Calculated properties

| Crystal | Symmetry | System | Method | Remark | Result |
|---|---|---|---|---|---|
| Cs3RbCd2Pb2 | Pm | neutral Pb vacancy (site 2 of 2), 32-atom cell, from the pure elements | GGA-PBEsol | doubtful | defect formation energy 1.39 eV |
| tetragonal AuCo₂S₄ | I4₁/amd | - | r2SCAN+rVV10 | - | density of states within about 0.4 eV of the Fermi energy 0.414 states/eV per atom |
| open-framework elemental silicon (Si24) | - | substitutional Mo dopant (site 3 of 3), 1/36 substitution | PBEsol+SOC | - | total spin moment per cell 1.997 μB; max. atomic spin moment ms 1.453 μB; maximum absolute local orbital moment 0.007 μB |
| trigonal InHgCsCl₆(11-20) slab | P312 | t_film = 13.5 Å | r2SCAN+D3(BJ)+SOC | doubtful: it includes the strain energy of another functional's geometry | surface energy σ 0.18 J/m2 |
| tetragonal RhTa₂Zr₂(101) slab | I4/mmm | t_film = 9.7 Å | PET-OMAD-S (machine-learned potential) | - | surface energy σ 2.19 J/m2 |
| WTiSi2 | Pmn21 | (100) surface, 7.9 Å film | rev-vdW-DF2 | doubtful: it includes the strain energy of another functional's geometry | surface energy σ 2.16 J/m2 |
| orthorhombic Rh₆VTi₅(001) slab | Immm | t_film = 12.1 Å | r²SCAN | - | surface energy σ 2.31 J/m2 |
| triclinic Sn₃CuSr₃ | P-1 | Ba replacing Sr (14-fold site), 1/12 substitution | HSE06 | - | density of states within about 0.4 eV of the Fermi energy 0.271 states/eV per atom |
| tetragonal NiTa₄P | P4/mcc | - | r²SCAN | - | volume per atom 15.4 A^3/atom |
| Ba5Zn6 | P-6m2 | - | GGA-PBEsol | - | volume per atom 29.1 A^3/atom |
| GaPt₃ | - | thin (101)-oriented layer, ~9 Å thick, outermost Pt replaced by Pd | GGA-PBEsol | - | density of states within about 0.2 eV of the Fermi energy 0.708 states/eV per atom |
| hexagonal PdTi₂N | P6₃/mmc | neutral interstitial Pd, cell size N_atoms = 32 | r2SCAN+SOC | - | density of states within about 0.4 eV of the Fermi energy 0.687 states/eV per atom |
| monoclinic AuFe₈ | C2/m | - | HSE06 | - | net magnetization 2.58 μB/atom |
| monoclinic Au₂Pd₅Sb | C2/m | - | r²SCAN | - | unit cell dimension a 5.840 angstrom; lattice parameter b 5.840 angstrom; c 8.122 angstrom |
| orthorhombic NiCuLaGe₂ | Cmme | Al replacing Ge (5-fold site), 1/12 substitution | r²SCAN | - | density of states within about 0.4 eV of the Fermi energy 0.431 states/eV per atom |
| rocksaline MoMgN₂ | - | As replacing Mg, 1/8 substitution | r²SCAN | - | unit cell dimension a 2.916 angstrom; c 10.65 angstrom; ⟨d⟩ from the doped site to its 6 NNs 2.163 angstrom; relative change in volume per atom 1.591 % |